Computed values

With TM, we obtain for A15 V3Ge [Pm-3n] (-1% uniaxial strain along [001]) an average DOS within approximately ±0.2 eV of the Fermi level of 1.475 states/eV per atom, a total energy per atom referenced to zero strain of 1.082 meV per atom and a σ_uniaxial (tensile > 0) of -3.013 GPa.
Calculations on MgSc₂O [R3m] with DFT (PBEsol) yield a bulk modulus K of 81 GPa.
Calculations on ZrVLi [P4/nmm] (at 2.5 GPa) with WC yield an average DOS within approximately ±0.2 eV of the Fermi level of 0.856 states/eV per atom.
Calculations on Be4ZnSe5 [R3m] with DFT (PBEsol) yield an average volume per atom of 18.0 A^3/atom.
With PET-OMAD-S (machine-learned potential), we obtain for Hf₂TiRh₉ [P3̄m1] a lowest optical-branch frequency at the BZ center (negative for an imaginary mode) of 86.03 cm-1.
Calculations on HfAl₇ [Fm3̄m] with HSE06 hybrid DFT yield an average volume per atom of 16.9 A^3/atom.
Calculations on δ′-NbN [P63/mmc] (+1% biaxial strain in the (11-20) plane) with HSE06 hybrid DFT (remark: without LO-TO splitting) yield a highest optical phonon frequency at Γ of 676 cm-1.
Calculations on CaZn₃O₄ [P4̄3m] with r2SCAN meta-GGA yield an effective mass of electrons of 0.27 m_e.
With DD-r2SCANH, we obtain for Hg₂Zn₄S₃Se₃ [P3m1] (+2% uniaxial strain along [0001]) a calculated lowest direct band-gap energy E_dir of 1.653 eV.
With BEEF-vdW, we obtain for Pb₄GeSn₃ [P2] an E_f of 0.19 eV atom⁻¹.
With PET-OMat-S (machine-learned potential), we obtain for B2 TiCo [Pm3̄m] (+3% biaxial strain in the (110) plane, other dimensions held) a lowest optical-branch frequency at the BZ center (negative for an imaginary mode) of 183.8 cm-1.
Calculations on TiVSi [P4/nmm] with MACE-MPA-0 (machine-learned potential) (remark: doubtful: the cell is unstable against strain in DFT) yield a Hill shear modulus of 53.03 GPa, an E_Hill of 141.1 GPa, an elastic stiffness constant C11 of 168.8 GPa, an elastic stiffness constant C12 of 161.8 GPa, an elastic stiffness constant C13 of 70.46 GPa and an elastic stiffness constant C33 of 306.1 GPa.
Calculations on MgSnAsSb [R3m] with PET-OMat-S (machine-learned potential) yield an elastic stiffness constant C44 of 10.73 GPa, a Hill-averaged Poisson ratio of 0.303, a longitudinal wave velocity of the polycrystalline aggregate of 3.545 km/s, a polycrystalline transverse sound velocity of 1.885 km/s and a Θ_D (elastic) of 197.6 K.
Calculations on Ir₂CoNi [C2/m] with DFT (PBEsol) yield a magnetization M of 0.57 μB/atom.
With MACE-MPA-0 (machine-learned potential), we obtain for L12 TiIr3 [Pm-3m] a lowest optical-branch frequency at the BZ center (negative for an imaginary mode) of 122.6 cm-1.
With DFT (PBEsol), we obtain for Pd₂Ge [P4/nmm] an average volume per atom of 15.1 A^3/atom.
With HSE06 hybrid DFT, we obtain for La₂Fe₂Al₂C [C2/m] an average DOS within approximately ±0.4 eV of the Fermi level of 0.362 states/eV per atom.
Calculations on In₅NAs₃Sb [R3m] (at 2 GPa) with r2SCAN meta-GGA yield an average DOS within approximately ±0.2 eV of the Fermi level of 0.082 states/eV per atom.
With HSE06 hybrid DFT, we obtain for Nb₂Ta₃V [R3̄m] a calculated VBM–CBM gap of 0.00 eV.
With HSE06 hybrid DFT, we obtain for MgHg2MnTe4 [P-4m2] (remark: not the ground state) a lowest optical-branch frequency at the BZ center (negative for an imaginary mode) of 23.84 cm-1.
Calculations on Sn₂GeSi₇ [R3m] with HSE06 hybrid DFT yield a calculated VBM–CBM gap of 0.59 eV.
With DFT-LDA, we obtain for Pb₆HgS₆Se [R3m] an effective mass of electrons of 0.16 m_e.
With r2SCAN meta-GGA, we obtain for HfFeNiSi2 [I-4m2] (-2.4% uniaxial strain along [001]) (remark: without LO-TO splitting) a highest optical phonon frequency at Γ of 552 cm-1.
Calculations on Pb₃Sn₂Se₄Te [R3m] with r2SCAN meta-GGA yield an average volume per atom of 29.7 A^3/atom.